Relaxed structures from a DFT study of Pb on Si's site at the perfect screw dislocation in Si (Fd-3m)

They can include metastable forms and reference structures, such as a clean host or a free molecule. Learned potentials proposed many of the starting structures, and made any amorphous part.

The defect in the dipole's cell (PbSi575), relaxed in r2SCAN:
576
Lattice="20.3435 -18.8596 1.9249 19.8426 18.8596 -1.9245 0 0 15.3992" pbc="T T T"
Si 28.89 9.817 -0.952
Si 13.286 8.964 -0.691
Si 26.654 9.082 -0.731
Si 13.281 6.609 -0.627
Si 15.506 9.77 -0.552
Si 24.413 13.01 -0.571
Si 17.764 5.876 -0.46
Si 24.436 5.93 -0.528
Si 19.974 9.039 -0.49
Si 22.195 9.845 -0.531
Si 15.507 12.128 -0.519
Si 22.19 12.203 -0.48
Si 19.982 6.683 -0.448
Si 17.725 12.932 -0.441
Si 17.791 3.522 -0.321
Si 17.708 15.287 -0.309
Si 19.918 16.104 -0.286
Si 13.569 -0.452 0.047
Si 15.733 0.363 -0.031
Si 39.061 0.384 0.016
Si 19.851 18.456 -0.038
Si 5.598 0.442 0.082
Si 28.785 0.525 0.31
Si 24.589 -3.515 0.358
Si 13.502 -2.811 0.358
Si 5.488 2.786 0.358
Si 34.524 3.469 0.397
Si 26.789 -2.703 0.47
Si 32.304 2.647 0.524
Si 11.318 -3.701 0.643
Si 7.719 3.511 0.606
Si 11.306 -6.02 0.719
Si 7.711 5.885 0.7
Si 29.139 -6.675 0.821
Si 30.014 6.672 0.852
Si 30.021 9.031 0.924
Si 9.055 -6.685 1.046
Si 9.926 6.655 1.046
Si 9.926 9.02 0.964
Si 31.447 -3.609 1.089
Si 31.374 -5.952 1.15
Si 27.741 3.704 1.242
Si 27.758 6.018 1.17
Si 12.162 9.762 1.19
Si 25.546 9.852 1.244
Si 12.204 2.679 1.348
Si 14.411 5.843 1.344
Si 25.545 12.216 1.305
Si 6.764 -2.663 1.381
Si 16.633 6.644 1.439
Si 23.323 6.709 1.409
Si 16.627 9.001 1.39
Si 23.318 9.066 1.377
Si 18.848 9.806 1.434
Si 14.385 12.91 1.396
Si 4.547 -3.486 1.504
Si 33.618 -2.81 1.508
Si 25.563 2.799 1.531
Si 14.425 3.485 1.49
Si 21.104 5.903 1.484
Si 18.841 12.161 1.479
Si 21.058 12.968 1.468
Si 10.285 -0.549 1.602
Si 18.915 2.735 1.637
Si 21.126 3.547 1.616
Si 21.033 15.322 1.609
Si 33.458 -0.465 1.828
Si 25.493 0.44 1.842
Si 23.329 -0.381 1.913
Si 2.198 0.416 1.91
Si 12.404 0.355 1.881
Si 18.986 0.385 1.901
Si 35.689 0.354 1.923
Si 16.779 -0.432 1.952
Si 6.677 -0.338 2.029
Si 19.158 -16.124 2.185
Si 21.368 -15.31 2.203
Si 21.268 -3.541 2.201
Si 16.827 -2.785 2.182
Si 23.476 -2.724 2.243
Si 21.344 -12.957 2.332
Si 19.084 -6.703 2.334
Si 21.302 -5.896 2.342
Si 14.616 -3.589 2.288
Si 35.657 2.703 2.271
Si 4.362 3.575 2.285
Si 16.88 -12.222 2.375
Si 23.561 -12.157 2.406
Si 16.873 -9.864 2.424
Si 23.554 -9.803 2.435
Si 19.094 -9.059 2.379
Si 14.63 -5.944 2.419
Si 14.657 -13.027 2.468
Si 25.765 -6.656 2.501
Si 27.833 -3.549 2.489
Si 10.154 -2.773 2.511
Si 12.413 -9.09 2.624
Si 25.77 -9.003 2.571
Si 12.415 -6.742 2.63
Si 31.152 3.483 2.571
Si 27.992 -5.89 2.676
Si 8.814 2.869 2.653
Si 31.153 5.849 2.701
Si 28.779 0.609 2.849
Si 8.711 0.563 2.93
Si 28.893 9.829 2.904
Si 7.935 -5.866 3.038
Si 11.059 5.851 3.039
Si 32.512 -6.745 3.108
Si 28.887 2.909 3.089
Si 26.662 9.075 3.149
Si 7.947 -3.497 3.156
Pb 30.239 -2.708 3.195
Si 11.061 3.484 3.18
Si 13.285 6.633 3.228
Si 26.661 6.719 3.163
Si 13.28 8.995 3.165
Si 24.439 5.933 3.332
Si 15.506 9.779 3.3
Si 22.193 9.838 3.316
Si 15.501 12.135 3.334
Si 24.41 13 3.268
Si 17.758 5.868 3.387
Si 19.977 6.676 3.398
Si 19.972 9.033 3.357
Si 22.189 12.195 3.366
Si 17.72 12.94 3.411
Si 34.714 -3.595 3.452
Si 3.398 -2.717 3.486
Si 15.564 2.696 3.472
Si 17.78 3.511 3.524
Si 24.454 3.579 3.458
Si 17.699 15.297 3.545
Si 36.927 -2.786 3.555
Si 22.245 2.767 3.563
Si 19.909 16.108 3.567
Si 26.755 -0.339 3.715
Si 3.243 -0.377 3.824
Si 36.872 -0.433 3.794
Si 15.604 0.354 3.826
Si 22.288 0.416 3.829
Si 39.08 0.384 3.841
Si 19.833 18.458 3.835
Si 13.379 -0.46 3.928
Si 20.099 -0.403 3.855
Si 5.407 0.437 3.9
Si 32.522 0.397 3.892
Si 22.496 -16.094 4.103
Si 18.032 -15.347 4.143
Si 17.946 -3.571 4.121
Si 20.155 -2.755 4.098
Si 24.604 -3.484 4.244
Si 13.488 -2.804 4.206
Si 5.474 2.795 4.21
Si 18.007 -12.989 4.279
Si 24.688 -12.931 4.333
Si 20.227 -12.182 4.267
Si 20.219 -9.824 4.307
Si 22.44 -9.019 4.346
Si 15.753 -6.727 4.331
Si 22.434 -6.66 4.293
Si 17.971 -5.925 4.253
Si 26.819 -2.67 4.34
Si 30.366 -0.312 4.293
Si 34.539 3.512 4.258
Si 13.54 -12.24 4.439
Si 15.757 -9.083 4.365
Si 24.655 -5.849 4.384
Si 32.325 2.715 4.404
Si 26.912 -12.149 4.503
Si 13.538 -9.887 4.503
Si 26.911 -9.794 4.513
Si 11.257 -3.526 4.457
Si 7.658 3.686 4.492
Si 11.265 -5.901 4.555
Si 7.671 6.005 4.565
Si 29.144 -6.672 4.68
Si 30.02 6.652 4.695
Si 29.141 -9.034 4.757
Si 9.931 9.028 4.815
Si 30.019 9.015 4.769
Si 9.05 -6.668 4.904
Si 9.923 6.669 4.89
Si 31.41 -6.046 5.037
Si 27.802 5.892 5.044
Si 27.807 3.521 5.146
Si 12.167 9.757 5.077
Si 25.531 9.874 5.092
Si 31.518 -3.749 5.246
Si 6.774 -2.696 5.2
Si 12.214 2.648 5.224
Si 14.411 5.829 5.191
Si 16.629 8.998 5.238
Si 23.313 9.067 5.227
Si 25.532 12.227 5.157
Si 4.553 -3.503 5.34
Si 14.434 3.467 5.343
Si 21.097 5.906 5.332
Si 16.633 6.639 5.289
Si 23.315 6.71 5.26
Si 18.851 9.804 5.282
Si 18.846 12.162 5.324
Si 14.388 12.91 5.258
Si 21.066 12.972 5.315
Si 33.657 -2.809 5.419
Si 25.577 2.787 5.385
Si 8.691 0.532 5.451
Si 18.907 2.735 5.482
Si 21.117 3.551 5.462
Si 21.044 15.328 5.453
Si 6.573 -0.372 5.733
Si 33.668 -0.445 5.721
Si 18.965 0.384 5.727
Si 25.684 0.442 5.663
Si 16.776 -0.437 5.754
Si 23.458 -0.373 5.76
Si 2.197 0.416 5.809
Si 35.834 0.365 5.783
Si 12.3 0.323 5.874
Si 19.166 -16.125 6.029
Si 21.378 -15.314 6.049
Si 16.82 -2.786 6.022
Si 14.611 -3.595 6.132
Si 21.272 -3.53 6.062
Si 23.482 -2.715 6.115
Si 35.681 2.708 6.115
Si 4.359 3.575 6.14
Si 21.355 -12.958 6.18
Si 16.891 -12.202 6.228
Si 19.101 -9.047 6.232
Si 19.091 -6.692 6.189
Si 21.309 -5.886 6.196
Si 14.672 -12.997 6.33
Si 23.574 -12.153 6.255
Si 16.881 -9.848 6.276
Si 23.566 -9.797 6.284
Si 25.785 -6.649 6.347
Si 14.629 -5.949 6.259
Si 12.407 -9.09 6.447
Si 25.793 -9.012 6.415
Si 12.406 -6.733 6.432
Si 28.014 -3.497 6.377
Si 8.822 2.755 6.359
Si 31.131 3.486 6.449
Si 28.011 -5.862 6.535
Si 10.163 -2.883 6.503
Si 31.137 5.854 6.562
Si 30.373 -0.549 6.742
Si 28.89 9.815 6.748
Si 10.266 -0.578 6.779
Si 7.918 -5.862 6.896
Si 11.043 5.845 6.881
Si 32.513 -6.754 7.016
Si 7.917 -3.497 7.034
Si 30.258 -2.87 6.959
Si 11.03 3.477 7.002
Si 26.651 6.731 6.967
Si 13.292 8.95 7.014
Si 26.655 9.078 6.972
Si 28.919 2.761 7.089
Si 13.284 6.598 7.076
Si 15.508 9.768 7.15
Si 24.414 13.01 7.128
Si 17.765 5.874 7.238
Si 24.437 5.928 7.173
Si 19.975 9.038 7.209
Si 22.196 9.845 7.168
Si 15.51 12.126 7.183
Si 22.192 12.203 7.218
Si 34.753 -3.594 7.333
Si 3.418 -2.719 7.327
Si 15.581 2.702 7.329
Si 24.448 3.573 7.302
Si 19.982 6.682 7.251
Si 17.728 12.931 7.26
Si 36.95 -2.782 7.432
Si 22.236 2.767 7.404
Si 17.791 3.521 7.378
Si 17.723 15.287 7.4
Si 19.928 16.105 7.417
Si 32.415 0.337 7.605
Si 22.282 0.415 7.633
Si 13.568 -0.454 7.746
Si 3.373 -0.376 7.681
Si 20.076 -0.403 7.682
Si 26.666 -0.37 7.708
Si 36.882 -0.431 7.695
Si 15.733 0.361 7.667
Si 39.069 0.389 7.717
Si 19.857 18.457 7.662
Si 5.598 0.442 7.781
Si 20.141 -2.753 7.947
Si 22.491 -16.09 7.963
Si 18.047 -15.336 7.99
Si 17.933 -3.565 7.971
Si 28.774 0.547 8.031
Si 18.017 -12.981 8.126
Si 20.235 -12.177 8.113
Si 22.436 -6.662 8.142
Si 17.962 -5.921 8.103
Si 24.641 -3.504 8.083
Si 13.499 -2.812 8.056
Si 5.487 2.786 8.057
Si 34.532 3.477 8.099
Si 24.691 -12.928 8.192
Si 20.225 -9.822 8.154
Si 15.752 -9.08 8.216
Si 22.445 -9.018 8.194
Si 15.743 -6.724 8.183
Si 24.659 -5.862 8.232
Si 26.866 -2.697 8.214
Si 32.314 2.661 8.23
Si 13.528 -12.226 8.294
Si 11.316 -3.702 8.342
Si 7.719 3.51 8.305
Si 26.906 -12.127 8.4
Si 13.524 -9.863 8.352
Si 26.91 -9.775 8.39
Si 11.305 -6.021 8.418
Si 7.712 5.884 8.399
Si 29.148 -6.667 8.527
Si 29.147 -9.032 8.61
Si 30.015 6.672 8.553
Si 30.021 9.03 8.625
Si 9.054 -6.686 8.745
Si 9.927 6.652 8.744
Si 9.928 9.016 8.662
Si 31.363 -5.896 8.878
Si 27.762 6.009 8.877
Si 12.165 9.756 8.885
Si 25.546 9.852 8.945
Si 31.356 -3.515 8.986
Si 12.204 2.676 9.047
Si 27.75 3.69 8.955
Si 14.415 5.833 9.044
Si 25.545 12.216 9.004
Si 6.766 -2.664 9.078
Si 16.634 6.641 9.139
Si 23.323 6.709 9.108
Si 16.631 8.997 9.09
Si 23.319 9.066 9.076
Si 18.85 9.803 9.134
Si 14.384 12.91 9.094
Si 4.549 -3.486 9.201
Si 33.594 -2.801 9.239
Si 25.565 2.795 9.232
Si 14.427 3.478 9.19
Si 21.104 5.904 9.184
Si 18.845 12.159 9.178
Si 21.062 12.967 9.168
Si 10.284 -0.55 9.301
Si 18.914 2.736 9.337
Si 21.125 3.548 9.316
Si 21.045 15.321 9.309
Si 33.491 -0.458 9.538
Si 25.496 0.435 9.541
Si 23.331 -0.381 9.614
Si 2.202 0.418 9.61
Si 12.403 0.353 9.58
Si 18.984 0.386 9.601
Si 35.711 0.362 9.625
Si 16.777 -0.432 9.651
Si 6.677 -0.339 9.728
Si 19.163 -16.119 9.885
Si 21.373 -15.304 9.904
Si 21.272 -3.54 9.9
Si 16.82 -2.785 9.881
Si 23.484 -2.724 9.943
Si 21.351 -12.949 10.032
Si 19.085 -6.701 10.034
Si 21.303 -5.894 10.041
Si 14.611 -3.59 9.987
Si 35.66 2.706 9.973
Si 4.364 3.576 9.984
Si 16.885 -12.218 10.075
Si 23.569 -12.146 10.105
Si 16.876 -9.86 10.124
Si 23.567 -9.789 10.135
Si 19.097 -9.057 10.078
Si 14.628 -5.944 10.118
Si 14.662 -13.021 10.169
Si 25.79 -6.626 10.203
Si 10.153 -2.773 10.21
Si 12.413 -9.09 10.325
Si 25.787 -8.981 10.271
Si 12.414 -6.742 10.331
Si 28.04 -3.492 10.262
Si 31.153 3.485 10.272
Si 28.027 -5.861 10.389
Si 8.814 2.868 10.352
Si 31.151 5.849 10.403
Si 28.792 0.571 10.532
Si 8.711 0.562 10.63
Si 28.892 9.829 10.604
Si 7.935 -5.866 10.737
Si 11.06 5.848 10.738
Si 32.512 -6.752 10.799
Si 28.903 2.876 10.799
Si 26.662 9.075 10.849
Si 7.947 -3.497 10.855
Si 30.247 -2.763 10.914
Si 11.061 3.482 10.879
Si 13.288 6.624 10.923
Si 26.661 6.718 10.863
Si 13.285 8.982 10.854
Si 24.438 5.933 11.031
Si 15.508 9.776 10.997
Si 22.193 9.838 11.016
Si 15.504 12.132 11.029
Si 24.41 13.001 10.968
Si 17.758 5.867 11.087
Si 19.977 6.676 11.098
Si 19.972 9.032 11.057
Si 22.19 12.195 11.066
Si 17.723 12.938 11.108
Si 34.722 -3.593 11.153
Si 3.406 -2.716 11.184
Si 15.564 2.695 11.173
Si 17.779 3.511 11.224
Si 24.453 3.579 11.155
Si 17.714 15.295 11.238
Si 36.935 -2.787 11.257
Si 22.243 2.768 11.261
Si 19.92 16.108 11.263
Si 26.758 -0.338 11.417
Si 3.245 -0.377 11.524
Si 36.883 -0.433 11.496
Si 15.603 0.354 11.527
Si 22.286 0.417 11.527
Si 39.088 0.384 11.542
Si 19.835 18.457 11.537
Si 13.378 -0.46 11.628
Si 20.096 -0.403 11.554
Si 5.409 0.437 11.6
Si 32.499 0.356 11.576
Si 22.498 -16.092 11.802
Si 18.035 -15.344 11.844
Si 17.94 -3.572 11.818
Si 20.147 -2.755 11.79
Si 30.376 -0.546 11.844
Si 24.628 -3.489 11.928
Si 13.486 -2.804 11.907
Si 5.474 2.795 11.909
Si 18.009 -12.988 11.979
Si 24.689 -12.931 12.032
Si 20.229 -12.18 11.967
Si 20.22 -9.823 12.006
Si 22.442 -9.018 12.045
Si 15.751 -6.728 12.03
Si 22.434 -6.66 11.991
Si 17.968 -5.926 11.952
Si 26.849 -2.669 12.039
Si 34.52 3.486 11.959
Si 13.539 -12.242 12.14
Si 15.756 -9.084 12.064
Si 24.656 -5.851 12.083
Si 32.297 2.681 12.104
Si 26.912 -12.15 12.202
Si 13.538 -9.889 12.203
Si 26.911 -9.795 12.212
Si 11.256 -3.526 12.158
Si 7.659 3.685 12.192
Si 11.264 -5.901 12.255
Si 7.67 6.003 12.264
Si 29.148 -6.687 12.378
Si 30.018 6.653 12.395
Si 29.141 -9.045 12.456
Si 9.93 9.022 12.513
Si 30.018 9.016 12.468
Si 9.05 -6.667 12.604
Si 9.923 6.665 12.589
Si 31.402 -6.028 12.707
Si 27.802 5.889 12.742
Si 31.419 -3.707 12.751
Si 27.808 3.514 12.844
Si 12.167 9.753 12.753
Si 25.529 9.877 12.79
Si 6.776 -2.695 12.901
Si 12.214 2.649 12.925
Si 14.41 5.83 12.892
Si 16.628 8.998 12.938
Si 23.313 9.068 12.927
Si 25.531 12.229 12.857
Si 14.389 12.908 12.95
Si 4.556 -3.502 13.041
Si 14.433 3.468 13.044
Si 21.096 5.907 13.032
Si 16.632 6.639 12.989
Si 23.314 6.711 12.959
Si 18.851 9.804 12.982
Si 18.846 12.161 13.024
Si 21.066 12.971 13.015
Si 33.604 -2.816 13.081
Si 25.575 2.79 13.082
Si 8.692 0.533 13.151
Si 18.906 2.736 13.182
Si 21.116 3.552 13.162
Si 21.045 15.328 13.154
Si 33.663 -0.458 13.406
Si 6.574 -0.371 13.433
Si 18.964 0.384 13.426
Si 25.68 0.446 13.361
Si 16.776 -0.436 13.455
Si 23.454 -0.373 13.456
Si 2.199 0.415 13.509
Si 35.829 0.358 13.478
Si 12.3 0.324 13.575
Si 19.168 -16.125 13.73
Si 21.379 -15.315 13.749
Si 21.264 -3.534 13.745
Si 16.82 -2.786 13.721
Si 14.61 -3.595 13.832
Si 23.472 -2.718 13.786
Si 35.675 2.699 13.814
Si 4.359 3.573 13.839
Si 21.354 -12.959 13.88
Si 16.882 -12.214 13.928
Si 19.096 -9.054 13.93
Si 19.086 -6.698 13.886
Si 21.304 -5.89 13.891
Si 14.66 -13.016 14.029
Si 23.572 -12.156 13.955
Si 16.875 -9.857 13.976
Si 23.563 -9.801 13.984
Si 25.779 -6.657 14.045
Si 14.628 -5.95 13.959
Si 12.406 -9.09 14.147
Si 25.79 -9.019 14.114
Si 12.406 -6.733 14.132
Si 27.996 -3.51 14.078
Si 8.822 2.756 14.059
Si 31.121 3.48 14.147
Si 28.005 -5.875 14.227
Si 10.164 -2.882 14.204
Si 31.133 5.85 14.261
Si 30.358 -0.58 14.367
Si 10.267 -0.577 14.48
Si 7.918 -5.861 14.596
Si 30.255 -2.894 14.568
Si 11.043 5.847 14.582
Si 32.518 -6.762 14.68
Si 7.918 -3.496 14.735
Si 11.03 3.479 14.702
Si 26.648 6.736 14.66
Si 28.912 2.752 14.79
Si 34.746 -3.596 14.992
Si 3.418 -2.719 15.028
Si 15.581 2.705 15.031
Si 24.446 3.575 15
Si 36.947 -2.785 15.106
Si 22.235 2.768 15.102
Si 32.391 0.319 15.277
Si 22.282 0.415 15.331
Si 3.374 -0.376 15.383
Si 20.076 -0.404 15.38
Si 26.657 -0.364 15.407
Si 36.872 -0.437 15.392
Si 20.145 -2.755 15.641
Si 22.491 -16.092 15.663
Si 18.041 -15.341 15.688
Si 17.936 -3.567 15.668
Si 18.012 -12.988 15.826
Si 20.229 -12.183 15.812
Si 22.426 -6.671 15.839
Si 17.962 -5.923 15.802
Si 24.689 -12.932 15.892
Si 20.218 -9.828 15.853
Si 15.75 -9.084 15.915
Si 22.438 -9.026 15.892
Si 15.743 -6.727 15.882
Si 24.646 -5.873 15.927
Si 13.523 -12.232 15.993
Si 26.905 -12.131 16.1
Si 13.522 -9.867 16.051
Si 26.905 -9.782 16.09
Si 29.143 -9.038 16.308
